DFT results

formula  space group  case  theory  bulk modulus [GPa]  observed
YSc2AlN4  Cm, No. 8  -  PBEsol  184  -
Ba2IrO4  I4/mmm  on the lattice of Sr2IrO4  r²SCAN  212  -
ScY2AlGaN5  Cm, No. 8  -  PBEsol  138  -
AlO2  P-1  -  rev-vdW-DF2  48  -
Y2Pd2O5  P42/m, No. 84  fixed Y2Co2O5 cell  PBEsol  237  -
La2Au6Zn  P-3m1, No. 164  -  PBEsol  106  -
Cs2TeO4  I4/mmm, No. 139  -  r²SCAN  44  -
CdSiO3  R-3c, No. 167  -  PBEsol  243  -
Mg3Al2S6  R3, No. 146  fixed Mg3Al2Se6 cell  r²SCAN  28  -
CoNi7Si2Ge2  Pm, No. 6  -  PET-OMat-S (machine-learned potential)  183  -
Lu3In5  Cmmm, No. 65  -  r²SCAN  65  -
GdCoPb5  P4/mmm  -  PET-OMat-S (machine-learned potential)  48  -
MgNiN  P4/mmm, No. 123  -  PBEsol  141  -
Kr  Fm-3m  -  LDA  7  Kr (fcc, Fm-3m): bulk modulus = 3.5 GPa
Hf4Sb2AsP  P-3m1, No. 164  -  PBEsol  127  -
Sc4As2PSe  P4/mmm, No. 123  -  HISS  100  -